Relaxed structures from a DFT study of a recoiling Te atom in Sb2Te3; tetradymite structure, bonded to 3 Sb, 140-atom cell at 0 K, at r2SCAN+rVV10's lattice, 121° from pointing at a bonded neighbour, on a line that passes 2.2 Å from the Sb atom 4.8 Å ahead

They can include metastable forms, forms that only their symmetry keeps from distorting, and reference structures, such as a clean host or a free molecule. Many lattices were held, and may come from another functional. Learned potentials proposed many of the starting structures, and made any amorphous part.

A supercell after a recoil (56 Sb and 84 Te atoms), relaxed in r2SCAN:
140
Lattice="-10.7144 -8.6604 -10.3616 -6.4286 13.6091 -10.3616 8.5715 -12.3719 -10.3616" pbc="T T T"
Te -6.452 -6.172 -27.517
Te -6.418 -11.139 -24.454
Te -2.167 -3.713 -24.465
Te -8.515 -7.435 -24.447
Te -4.305 -7.395 -24.45
Te -10.724 -3.689 -24.421
Te -6.445 -3.648 -24.438
Te -12.847 -0.043 -24.442
Sb -4.093 -12.505 -23.051
Sb -2.167 -8.608 -22.755
Sb -8.538 -4.943 -22.815
Sb -4.325 -4.917 -22.774
Sb -2.178 -1.274 -22.758
Sb -6.621 -0.97 -22.833
Sb -6.341 -8.72 -22.68
Sb -10.78 -1.25 -22.588
Te -4.238 -17.233 -20.829
Te -10.702 -6.186 -20.761
Te -6.422 -6.185 -20.755
Te -2.152 -6.183 -20.785
Te -8.58 -2.453 -20.753
Te -4.36 -2.465 -20.781
Te -0.009 -2.458 -20.796
Te -12.813 -2.442 -20.834
Te -6.419 1.246 -20.814
Te -2.144 1.24 -20.8
Te -14.984 1.266 -20.809
Te -10.68 1.26 -20.765
Te -8.51 -9.947 -20.744
Te -4.232 -9.898 -20.747
Te -2.676 -13.263 -19.684
Sb -2.149 -18.604 -18.896
Sb -2.25 -3.656 -18.915
Sb -6.408 -11.147 -18.808
Sb -8.573 -7.471 -18.819
Sb -4.329 -7.398 -18.832
Sb -0.01 -7.309 -18.759
Sb -10.665 -3.738 -18.796
Sb -6.445 -3.697 -18.773
Sb 2.128 -3.656 -18.831
Sb -8.59 0.008 -18.803
Sb -4.288 -0.007 -18.78
Sb -0.008 0.019 -18.834
Sb -12.828 0.065 -18.816
Sb -15.014 3.734 -18.833
Sb -2.138 3.678 -18.845
Sb -10.745 3.771 -18.779
Sb -6.462 3.758 -18.782
Sb -0.238 -14.703 -18.564
Sb -4.506 -15.068 -18.347
Sb -2.072 -10.789 -18.269
Te -10.78 6.244 -17.161
Te -6.52 6.184 -17.169
Te -6.422 -8.694 -17.113
Te 2.161 -8.639 -17.095
Te -8.581 -4.994 -17.081
Te -4.32 -4.902 -17.121
Te 0.033 -4.886 -17.135
Te -10.697 -1.212 -17.099
Te -6.416 -1.207 -17.077
Te -2.159 -1.231 -17.14
Te 2.123 -1.219 -17.124
Te -12.88 2.503 -17.108
Te -8.56 2.52 -17.105
Te -4.231 2.476 -17.145
Te 0.014 2.477 -17.143
Te -2.167 -16.182 -16.914
Te 0.066 -12.317 -16.886
Te -2.122 -8.245 -16.852
Te -2.457 5.965 -16.904
Te -4.302 -12.323 -16.831
Te -10.744 -6.634 -14.356
Te -12.968 -2.571 -14.333
Te -8.538 -2.533 -14.333
Te -10.692 1.399 -14.287
Te -6.074 1.495 -14.292
Te 2.087 -13.628 -14.082
Te -8.53 -9.982 -14.13
Te -4.207 -9.938 -14.096
Te -0.024 -9.936 -14.093
Te 4.28 -9.929 -14.14
Te -6.426 -6.218 -14.11
Te 2.117 -6.194 -14.093
Te -2.143 -6.124 -14.059
Te 0.039 -2.485 -14.092
Te -4.281 -2.433 -14.114
Te -2.045 1.226 -14.099
Te -8.576 4.981 -14.09
Te -6.455 8.649 -14.114
Te -4.297 4.977 -14.036
Sb -10.848 -4.134 -12.874
Sb -8.302 0.362 -12.754
Sb -2.005 -11.432 -12.501
Sb -6.387 -11.147 -12.45
Sb -6.495 -3.698 -12.505
Sb 6.391 -11.214 -12.443
Sb 2.153 -11.135 -12.449
Sb -8.541 -7.457 -12.403
Sb -4.259 -7.457 -12.401
Sb -0.015 -7.423 -12.369
Sb 4.252 -7.443 -12.382
Sb -2.145 -3.669 -12.422
Sb -4.271 0.004 -12.371
Sb 0.057 -0.018 -12.45
Sb -2.092 3.663 -12.419
Sb -6.421 3.782 -12.361
Sb -8.593 7.428 -12.392
Sb -4.299 7.447 -12.408
Sb -6.395 11.091 -12.442
Sb 2.23 -3.78 -12.347
Te -10.142 -1.586 -11.668
Te 2.157 -8.676 -10.473
Te -8.649 -4.951 -10.54
Te 0.001 -4.988 -10.451
Te -4.332 -4.925 -10.47
Te -6.475 -1.162 -10.525
Te -8.627 2.418 -10.465
Te -6.437 -8.654 -10.449
Te -2.156 -8.724 -10.447
Te 4.332 -5.014 -10.422
Te -2.142 -1.226 -10.431
Te -4.295 2.494 -10.38
Te -6.432 6.199 -10.403
Sb -2.233 -6.231 -8.581
Sb 2.132 -6.215 -8.49
Sb -6.523 -6.105 -8.535
Sb -4.341 -2.452 -8.505
Sb -0.028 -2.543 -8.466
Sb -6.396 1.245 -8.522
Sb -2.132 1.217 -8.491
Sb -4.317 4.969 -8.365
Te 2.134 -3.769 -6.782
Te -6.453 -3.699 -6.77
Te -2.201 -3.715 -6.821
Te 0.008 -0.097 -6.801
Te -4.302 0.006 -6.784
Te -2.139 3.684 -6.757
Te -4.266 7.49 -6.768
Te -2.208 -1.298 -3.744
Te -0.007 0.009 -0.056

A supercell after a recoil (56 Sb and 84 Te atoms), relaxed in r2SCAN:
140
Lattice="-10.7144 -8.6604 -10.3616 -6.4286 13.6091 -10.3616 8.5715 -12.3719 -10.3616" pbc="T T T"
Te -6.419 -6.277 -27.516
Te -4.279 -14.836 -24.456
Te -6.435 -11.163 -24.457
Te -8.573 -7.417 -24.528
Te -4.303 -7.419 -24.517
Te -10.745 -3.717 -24.534
Te -2.149 -3.698 -24.521
Te -6.442 -3.622 -24.481
Te -12.937 0.012 -24.508
Sb -8.571 -4.889 -22.858
Sb -6.578 -0.909 -22.873
Sb -2.155 -8.681 -22.816
Sb -6.437 -8.641 -22.824
Sb -4.328 -4.889 -22.841
Sb -10.879 -1.277 -22.81
Sb -2.151 -1.242 -22.828
Sb -4.27 -12.37 -22.748
Te -12.81 -2.442 -20.975
Te -2.14 -6.173 -20.851
Te 0.018 -2.497 -20.884
Te -4.316 -2.449 -20.858
Te -6.4 -13.629 -20.765
Te -2.162 -13.605 -20.764
Te -4.301 -9.874 -20.82
Te -6.432 -6.163 -20.848
Te -8.572 -2.439 -20.837
Te -10.691 1.232 -20.812
Te -2.132 1.219 -20.825
Te -6.381 1.251 -20.826
Te -4.269 -17.307 -20.742
Sb -6.581 -11.103 -18.979
Sb -2.219 -3.686 -18.992
Sb -2.107 -18.755 -18.929
Sb 0.063 -14.842 -18.892
Sb -2.132 -10.974 -18.859
Sb -8.617 -7.361 -18.88
Sb -4.333 -7.349 -18.875
Sb -0.014 -7.317 -18.888
Sb -10.67 -3.69 -18.881
Sb -6.443 -3.676 -18.888
Sb 2.119 -3.738 -18.883
Sb -12.85 0.036 -18.9
Sb 0.005 -0.044 -18.872
Sb -2.13 3.654 -18.87
Sb -8.59 -0.003 -18.83
Sb -4.252 -0.021 -18.788
Sb -15.006 3.653 -18.835
Sb -10.71 3.697 -18.839
Sb -6.411 3.725 -18.729
Sb -4.128 -15.064 -18.386
Te 0.007 -12.343 -17.162
Te -6.485 -8.6 -17.211
Te -2.076 -8.541 -17.186
Te -8.573 -4.921 -17.165
Te -4.287 -4.92 -17.181
Te 0 -4.924 -17.181
Te -2.151 -1.275 -17.168
Te -10.71 -1.231 -17.163
Te 0.022 2.392 -17.163
Te -1.927 -16.45 -17.142
Te 2.15 -8.613 -17.125
Te -6.423 -1.251 -17.132
Te 2.115 -1.289 -17.149
Te -12.867 2.431 -17.145
Te -4.255 2.44 -17.097
Te -8.575 2.451 -17.098
Te -10.714 6.16 -17.132
Te -6.425 6.16 -17.124
Te -4.404 -11.402 -16.887
Te -3.252 -13.748 -15.944
Te 2.107 -13.562 -14.151
Te -8.528 -9.881 -14.165
Te -2.182 1.206 -14.175
Te -8.6 4.933 -14.171
Te -4.318 4.925 -14.18
Te -6.452 8.646 -14.214
Te -0.008 -9.934 -14.098
Te 4.32 -9.864 -14.139
Te -10.708 -6.157 -14.107
Te -6.387 -6.207 -14.094
Te -2.137 -6.192 -14.078
Te 2.149 -6.194 -14.087
Te -8.58 -2.48 -14.092
Te -4.293 -2.48 -14.136
Te -0.003 -2.495 -14.118
Te -10.723 1.213 -14.102
Te -6.461 1.206 -14.12
Te -4.185 -9.83 -13.926
Sb -1.941 -11.468 -12.503
Sb 2.195 -11.115 -12.465
Sb -8.554 -7.421 -12.463
Sb -0.011 -0.005 -12.481
Sb -6.443 3.699 -12.484
Sb -2.187 3.667 -12.472
Sb -8.563 7.399 -12.453
Sb -4.354 7.445 -12.5
Sb -6.418 11.131 -12.53
Sb -6.397 -11.118 -12.405
Sb 6.451 -11.121 -12.419
Sb 0.005 -7.425 -12.39
Sb 4.299 -7.425 -12.403
Sb 2.196 -3.753 -12.354
Sb -10.705 -3.68 -12.369
Sb -6.429 -3.728 -12.448
Sb -2.135 -3.685 -12.448
Sb -4.298 0.028 -12.432
Sb -4.232 -7.431 -12.292
Sb -8.603 -0.024 -12.328
Te -2.143 -1.217 -10.452
Te 2.094 -1.2 -10.49
Te -8.57 2.491 -10.467
Te -4.287 2.503 -10.506
Te -0.023 2.497 -10.495
Te -6.411 6.183 -10.494
Te -4.287 9.87 -10.504
Te -6.427 -8.67 -10.424
Te -2.122 -8.687 -10.391
Te 2.153 -8.679 -10.425
Te -8.558 -4.968 -10.449
Te 0.002 -4.957 -10.414
Te -4.28 -4.907 -10.382
Te -6.421 -1.233 -10.421
Sb -2.168 -6.259 -8.545
Sb -6.405 -6.193 -8.462
Sb 2.156 -6.193 -8.496
Sb -2.146 1.278 -8.512
Sb -4.247 -2.475 -8.418
Sb -0.06 -2.456 -8.445
Sb -6.435 1.238 -8.425
Sb -4.323 4.957 -8.38
Te -6.403 -3.705 -6.758
Te 2.112 -3.706 -6.801
Te -4.268 0.047 -6.762
Te 0.003 0.056 -6.787
Te -2.123 3.745 -6.781
Te -4.258 7.444 -6.788
Te 4.26 -7.551 -6.706
Te -2.125 -3.682 -6.748
Te -2.154 -1.203 -3.786
Te 0.009 -0.109 -0.164
